Crystal; Symmetry; System; Functional; Result
Pd3AuSn6; R-3m; -; HSE06 hybrid DFT; near-Fermi-level density of states (DOS, window half-width ≈ 0.2 eV) 0.284 states/eV per atom
tetragonal RuPbBaGe2; I4mm, #107; -; vdW-DF2; near-Fermi-level density of states (DOS, window half-width ≈ 0.2 eV) 0.789 states/eV per atom
hexagonal IrFe3; P6_3/mmc, #194; biaxial ε_∥ = +3%, (0001) plane; r2SCAN meta-GGA; "near-Fermi-level density of states (DOS, window half-width ≈ 0.2 eV) 1.300 states/eV per atom; mean in-plane normal stress in the tension-positive convention 17.54 GPa"
C15 HfFe2; Fd-3m; -; DFT (PBEsol); "near-Fermi-level density of states (DOS, window half-width ≈ 0.2 eV) 0.795 states/eV per atom; spin polarization near E_F -3.52 %; Voigt–Reuss–Hill shear modulus 87.88 GPa; isotropic Young's modulus in the Voigt–Reuss–Hill (VRH) scheme 227.4 GPa; C11 276.4 GPa; C12 137.4 GPa"
trigonal In2Ti6N; P-3m1, #164; external pressure of 1.5 GPa; r2SCAN meta-GGA; near-Fermi-level density of states (DOS, window half-width ≈ 0.2 eV) 1.066 states/eV per atom
monoclinic Au6MnHf; C2/m, #12; uniaxial strain ε = +3.6% along [010]; r2SCAN meta-GGA; "near-Fermi-level density of states (DOS, window half-width ≈ 0.2 eV) 0.360 states/eV per atom; spin polarization near E_F -8.34 %; maximum spin magnetic moment on a single atom 4.434 Bohr magnetons; ΔE vs. the undeformed cell 4.237 meV per atom; uniaxial normal stress (compression negative) 2.364 GPa"
Zr3NbMg2C2; P3m1; -; HSE12; near-Fermi-level density of states (DOS, window half-width ≈ 0.2 eV) 0.492 states/eV per atom
TiMo3; Fm-3m; +2% biaxial strain in the (111) plane; vdW-DF; "near-Fermi-level density of states (DOS, window half-width ≈ 0.2 eV) 0.807 states/eV per atom; mean carrier speed at the Fermi energy 5.537 10⁵ m/s"
trigonal Co2Ag3Ru; P3m1, #156; at the lattice parameters of RuNi3Co2; DFT (PBEsol); "near-Fermi-level density of states (DOS, window half-width ≈ 0.2 eV) 0.767 states/eV per atom; spin polarization near E_F -12.76 %; maximum spin magnetic moment on a single atom 1.309 Bohr magnetons"
rhombohedral CuLuO3; R-3c, #167; at the lattice parameters of LaCuO3; r2SCAN meta-GGA; near-Fermi-level density of states (DOS, window half-width ≈ 0.2 eV) 0.267 states/eV per atom
orthorhombic SnCuNi2; Pmmn, #59; -; HSEsol; near-Fermi-level density of states (DOS, window half-width ≈ 0.2 eV) 0.322 states/eV per atom
trigonal HfTa2SiC4; P3m1, #156; -; TM; near-Fermi-level density of states (DOS, window half-width ≈ 0.2 eV) 0.288 states/eV per atom
hexagonal Sb2Te; -; sheared by +3% between the [11-20] and [1-100] axes; HSE06+D3(BJ); "near-Fermi-level density of states (DOS, window half-width ≈ 0.2 eV) 0.078 states/eV per atom; ΔE vs. the undeformed cell 2.985 meV per atom; τ 1.097 GPa"
tetragonal Ni5GeSi; P4/mmm, #123; -; r2SCAN+rVV10; near-Fermi-level density of states (DOS, window half-width ≈ 0.2 eV) 0.251 states/eV per atom
hexagonal Ni3Sb; P6_3/mmc, #194; external pressure of 20 GPa; HSE06 hybrid DFT; near-Fermi-level density of states (DOS, window half-width ≈ 0.2 eV) 0.457 states/eV per atom
rhombohedral Ir3Ru3V2; R-3m, #166; sheared by +5.4% between the [0001] and [11-20] axes; SOGGA; "near-Fermi-level density of states (DOS, window half-width ≈ 0.2 eV) 0.753 states/eV per atom; ΔE vs. the undeformed cell 21.05 meV per atom; τ 9.358 GPa"
rhombohedral Ta2WVC4; R-3m, #166; -; OFR2; near-Fermi-level density of states (DOS, window half-width ≈ 0.2 eV) 0.367 states/eV per atom
hexagonal Cu6TaTi2; P6/mmm, #191; -; LDA+SOC; near-Fermi-level density of states (DOS, window half-width ≈ 0.2 eV) 0.527 states/eV per atom
trigonal VSnS4; P-3m1, #164; -; DFT-LDA; "near-Fermi-level density of states (DOS, window half-width ≈ 0.2 eV) 0.333 states/eV per atom; spin polarization near E_F 64.48 %; maximum spin magnetic moment on a single atom 0.889 Bohr magnetons; MCA energy (positive for easy-axis anisotropy) -0.004 meV per atom; magneto-crystalline anisotropy energy (MAE) per volume (positive values favour an easy axis) -0.038 MJ/m³; M_orb for the most magnetic atomic species -0.010 Bohr magnetons"
monoclinic Mo2RuSi2; C2/m, #12; -; DFT (PBEsol); near-Fermi-level density of states (DOS, window half-width ≈ 0.2 eV) 0.709 states/eV per atom
hexagonal InSc2Te; P6_3/mmc, #194; -; SG4; near-Fermi-level density of states (DOS, window half-width ≈ 0.2 eV) 0.662 states/eV per atom
orthorhombic Al3Nb; Pmm2, #25; -; rSCAN; "near-Fermi-level density of states (DOS, window half-width ≈ 0.2 eV) 0.348 states/eV per atom; mean carrier speed at the Fermi energy 4.046 10⁵ m/s"
A15 V3Ge; Pm-3n, #223; sheared by +5.4% between the [110] and [001] axes; HSE06 hybrid DFT; "near-Fermi-level density of states (DOS, window half-width ≈ 0.2 eV) 0.800 states/eV per atom; ΔE vs. the undeformed cell 3.900 meV per atom; τ 2.345 GPa"
Ti2IrSi2; P4/mbm; -; DFT-LDA; near-Fermi-level density of states (DOS, window half-width ≈ 0.2 eV) 0.523 states/eV per atom